optB88-vdW//rev-vdW-DF2 gives the surface reaction Cu(cyclo[CCHCHCHCH])_ads → Cu_ads + cyclo[CCHCHCHCH]_ads on Cu(111) (remark: this method puts whole depositions too far uphill; an adsorbate's ring lies on the surface, and has nearly left its metal) a reaction energy with each species adsorbed separately of 0.59 eV. RPBE//r2SCAN+rVV10 gives the etch step (*Si)(*SiH)2Si• + IF5(g) → (*Si)(*SiH)2SiF + IF4(g) (the dangling bond taking F from IF5) on H-covered Si(110) with one adatom bound to each topmost Si (computational cell spanning 1.25 nm² in the surface plane) (remark: not checked against measurements; a state is metallic, and so sensitive to the k-mesh) an energy of reaction from infinitely separated reactants to surface-bound products prior to desorption of -2.19 eV and an energy required to desorb the volatile reaction product of 0.23 eV. optB88-vdW//rev-vdW-DF2 gives the ring-opening step cyclo[CCCHCHCHCH]* -> CCHCHCHCHC* on the Pt(111) surface (remark: not checked against measurements) a reaction energy with each species adsorbed separately of -0.06 eV. RPBE//rev-vdW-DF2 gives *CH₃OH → *CH₂OH + *H on Rh(211) predosed with chlorine to 5.6 atoms nm⁻² (1.07 nm² of surface per periodic cell) (remark: not checked against measurements) a reaction energy with each species adsorbed separately of 0.41 eV. rev-vdW-DF2//r2SCAN+rVV10 predicts that the etch step (*N)3SiF + HF(g) → (*N)2SiF2 + *NH (HF breaking the Si-N back bond, with a neighbouring group of the surface as the proton's relay) on amorphous Si3N4 with 4.3 NH2 and 4.3 NH per nm² (at the Si that starts bonded to F at 1.60, N at 1.73, N at 1.76 and N at 1.78 Å, whose 1.78 Å bond breaks, 1.16 nm² cell) (remark: not checked against measurements; its edge-sharing tetrahedra may be unusually reactive; one patch of a glass that a learned potential made; one site of one small amorphous model; the surface is metastable, as it has a lower form) has a relative energy of the product (separated reactants = 0) of -1.84 eV. rev-vdW-DF2//r2SCAN+rVV10 gives the reaction TiCl3* → TiCl2* + Cl* (further dissociation; following TiCl4 → TiCl3* + Cl*; the grafted Ti is bonded to three Al of the surface) on uncovered Al(111) surface (cell cross-section 1.10 nm² parallel to the surface) (remark: not checked against measurements) a reaction energy (negative = exothermic) of 0.52 eV. r2SCAN+rVV10 predicts that the reaction OH* + H* → H2O(g) (recombinative desorption) at an adatom and the nearest rest atom (N-H and In-OH) on 2×2-reconstructed InN(0001) with N adatoms and H termination outside the reaction site (cell cross-section 1.30 nm² parallel to the surface) (remark: not checked against measurements; a structure isn't fully relaxed) has a reaction energy ΔEr to the isolated products of 3.26 eV and an energy needed to release the adsorbed product into the gas phase of 0.84 eV. r2SCAN+rVV10 gives the reaction O-BMe2* + O3 → O-BMe(OOOMe)* (oxidant's insertion; following O-H* + BMe3 → O-BMe2* + CH4; the grafted B is bonded to one O of the surface) on alpha-cristobalite SiO₂ (101) surface, single silanol coverage 4.9 /nm² (cell cross-section 1.63 nm² parallel to the surface) (remark: not checked against measurements; other bonds change too) a product energy referenced to the separated reactants of -3.30 eV. optB88-vdW//rev-vdW-DF2 gives the reaction AlH(Cp)* → Al(Cp)* + H* on Al-terminated D023-ZrAl3(110) (remark: this method puts whole depositions too far uphill) a reaction energy with each species adsorbed separately of 0.09 eV. PBE0-D3(BJ) on r2SCAN+rVV10 geometries predicts that the reaction Ge-Se + HCl → Ge-Cl + H-Se of one molecule with one Ge-Se bond in GeSe₂ (amorphous) (one bond chosen as representative, 2.36 Å long, coordination 4 Se at the attacked Ge and 2 Ge at the leaving Se, angle at that Se 102°) (remark: the same calculation in r2SCAN+rVV10 missed its lab check on reaction energies; a learned potential made the glass) has an E(product) − E(empty glass) − E(free molecule) of 0.27 eV. r2SCAN+rVV10//rev-vdW-DF2 gives the reaction HCHO* → HCO* + H* on Ru(0001) precovered with 2.0 CH2CHCHCH2 per nm² (1.02 nm² cell) (remark: not checked against measurements; an adsorbed state may be short-lived) a reaction energy with each species adsorbed separately of -0.33 eV. r2SCAN+rVV10//rev-vdW-DF2 predicts that the reaction Al(CH₃)₃Cl(a) + Cu(a) → Al(CH₃)₂Cl(a) + Cu(CH₃)(a) on Al/Cu-terminated (001) η2-CuAl (axis setting b < c < a) (remark: this method puts whole depositions too far uphill) has a reaction energy with each species adsorbed separately of -1.06 eV. r2SCAN+rVV10 predicts that the etch step (*Ge)(*Si)(*SiH)GeH + H(g) → (*Si)(*SiH)GeH2 + *Ge• (H• breaking the Ge-Ge back bond) on (2×1) Si₀.₅Ge₀.₅(100) with one hydrogen atom chemisorbed on each atom of the surface dimers (at a site with one Ge that starts bonded to H at 1.54, Si at 2.40, Si at 2.46 and Ge at 2.44 Å, whose 2.44 Å bond breaks, 1.22 nm² cell) (remark: not checked against measurements; one random arrangement of the alloy) has a relative energy of the product (separated reactants = 0) of -0.96 eV. RPBE//rev-vdW-DF2 predicts that AlH(CH₃)₂(ads) → AlH(CH₃)(ads) + CH₃(ads) on Al₃Ti(110) (Al termination, Al precoverage 17.1 nm⁻²) (1.4 nm² of surface per periodic cell) (remark: this method puts whole depositions too far uphill) has a reaction energy with each species adsorbed separately of 0.12 eV. rev-vdW-DF2 predicts that the reaction AlH(CH3)2* → AlH(CH3)* + CH3* on Al-terminated RuAl(100) precovered with 2.5 Me-amd per nm² (1.61 nm² cell, Me-amd: N,N'-dimethylacetamidinate) (remark: this method puts whole depositions too far uphill) has a reaction energy with each species adsorbed separately of 0.08 eV. optB88-vdW//rev-vdW-DF2 gives cyclo[CH₂CH₂CH₂CH₂CH₂]* → cyclo[CH₂CH₂CH₂CH₂CH]* + H* on the Si/Ti-terminated C54-TiSi₂(131) surface (axes a < b < c) (remark: not checked against measurements) a reaction energy with each species adsorbed separately of 0.17 eV. RPBE//rev-vdW-DF2 gives the WBr₅ + B → WBr₄ + BBr reaction with all species adsorbed on W(110) (remark: this method puts whole depositions too far uphill) a reaction energy with each species adsorbed separately of -0.49 eV. optB88-vdW//rev-vdW-DF2 predicts that the reaction HCN* → CH* + N* on Si-terminated TaSi2(10-12) precovered with 7.9 Si per nm² (1.53 nm² cell) (remark: not checked against measurements; the surface itself rearranges) has a reaction energy with each species adsorbed separately of -1.02 eV. r2SCAN+rVV10//rev-vdW-DF2 predicts that the bond-breaking step that turns adsorbed SiHN(CH₃)₂ into adsorbed SiN(CH₃)₂ plus hydrogen adatom on Co/Si-terminated CoSi₂(110) (remark: not checked against measurements) has a reaction energy with each species adsorbed separately of -0.58 eV. r2SCAN on r2SCAN+rVV10 geometries predicts that the reaction Te-O + HF → Te-F + H-O of one molecule with one Te-O bond in TeO₂ (amorphous) (one site chosen for a low-lying TS, d(Te–O) = 2.22 Å, ∠Te–O–Te = 132°, 4 O on the attacked Te, 2 Te on the leaving O) (remark: the same calculation in r2SCAN+rVV10 missed its lab check on reaction energies; a learned potential made the glass; other bonds change too; the molecule splits at another bond first) has an E(product) − E(empty glass) − E(free molecule) of -0.23 eV. rev-vdW-DF2 predicts that CH₃C* → CH₃* + C* on Al-terminated Ni₂Al₃(101̄1) (remark: not checked against measurements) has a reaction energy with each species adsorbed separately of -0.04 eV. optB88-vdW//rev-vdW-DF2 gives the reaction Si3H8* → SiH3SiH2* + SiH3* on Ru/Si-terminated CsCl-type RuSi(110) precovered with 2.1 tmm per nm² (0.97 nm² cell, tmm: trimethylenemethane) (remark: not checked against measurements; an adsorbate has partly split; it may split as it lands; a bond is so stretched that an adsorbate may be little more than its pieces) a reaction energy with each species adsorbed separately of -0.51 eV. r2SCAN+rVV10 predicts that the reaction Ru(dmbd)(CO)3 → Ru(dmbd)(CO)2* + CO* (dissociative adsorption; dmbd = 2,3-dimethylbutadiene) on uncovered Ta(110) surface (cell cross-section 1.23 nm² parallel to the surface) (remark: not checked against measurements) has a reaction energy ΔE, separated reactants → product, at the most favorable site found of -8.90 eV. r2SCAN+rVV10//rev-vdW-DF2 gives CH₃CH₂CH₂* dissociation to CH₃CHCH₂* + H* at the (100) surface of iridium (remark: not checked against measurements) a reaction energy with each species adsorbed separately of -0.77 eV.